First-principles data

* Zr3O [R-3c, No. 167], (11-20)-oriented surface: r2SCAN surface energy 1.92 J/m²
* Ni2HfSb [P63/mmc, No. 194], (10-13)-oriented surface, spin polarization neglected: r2SCAN surface energy 1.67 J/m²
* DyAl3(BO3)4 [R32], (01-12) surface: r2SCAN surface energy 1.32 J/m²
* CaZn4Se5 [P3m1, No. 156], (11-21)-oriented surface: r2SCAN surface energy 0.35 J/m²
* Th3In2C [Cmmm, No. 65], (110)-oriented surface: r2SCAN surface energy 1.11 J/m²
* Li2Pr2Cu15 [R-3m, No. 166], (01-12)-oriented surface: r2SCAN surface energy 1.29 J/m²
* LaHf2F11 [Ibam, No. 72], (100)-oriented surface: r2SCAN+rVV10 surface energy 0.76 J/m²
* Ba3Sn5 [Cmcm, No. 63], (110)-oriented surface: r2SCAN surface energy 0.48 J/m²
* Mg2HgCdSe4 [I-42m, No. 121], (001)-oriented surface: r2SCAN+rVV10 surface energy 0.46 J/m²
* Ga2Se5 [C2/m], (10-1) surface: r2SCAN surface energy 0.04 J/m²
* Li2Cu3 [P-1, No. 2], (100)-oriented surface: r2SCAN surface energy 0.88 J/m²
* Th3Si2 [P4/mbm, No. 127], (110)-oriented surface: r2SCAN surface energy 1.54 J/m²
* Tl3AsSe4 [Pnma, No. 62], (111)-oriented surface: r2SCAN surface energy 0.15 J/m²
* V4Si2C [Pbam, No. 55], (101)-oriented surface: r2SCAN surface energy 2.77 J/m²
* MgFeGaO4 [Imma, No. 74], (001)-oriented surface: r2SCAN (remark: may be polar) surface energy 1.49 J/m²
* La2Mn2Co15 [R-3m, No. 166], (10-11)-oriented surface: r2SCAN surface energy 1.67 J/m²
* hcp V [P63/mmc, No. 194], (20-21)-oriented surface: r2SCAN surface energy 1.73 J/m²; vs measured: V (bcc, Im-3m): mean surface energy = 2.5 J/m²
* BeFe2O4 [Pnma, No. 62], (201)-oriented surface: r2SCAN+U surface energy 1.50 J/m²
* Zr2Zn [I4/mmm], (112) surface: r2SCAN+rVV10 surface energy 2.02 J/m²
* Ca2BiF [P4/nmm, No. 129], (110)-oriented surface: r2SCAN+rVV10 surface energy 0.65 J/m²
* In2Sb4S9 [P-3c1], (01-12) surface: r2SCAN+rVV10 surface energy 0.33 J/m²
* Bi2GeS4 [R3m, No. 160], (0001)-oriented surface: r2SCAN+rVV10 surface energy 0.17 J/m²
* KSbP2S6 [P21, No. 4], (10-1)-oriented surface: r2SCAN surface energy 0.10 J/m²
* KAg3Te2 [C2/m, No. 12], (111)-oriented surface: r2SCAN+rVV10 surface energy 0.39 J/m²